Calculated properties

Compound  Space group  Case  Functional  Remark  Hole conductivity effective mass (directional harmonic mean) [m_e]
Sr3HfTi2O9  P4/mmm  -0.5% isotropic strain within the (100) plane  DFT-PBEsol  doubtful  1.237
SiO2  C2  -  GLLB-SC  doubtful  4.582